DFT results

| Crystal | Functional | Remark | log10 of the maximum achievable doping in cm⁻³ |
|---|---|---|---|
| Ge, doped with 10^20.47 cm⁻³ Ga, grown at 900 °C | r2SCAN | in holes, at the solubility limit | 20.94 |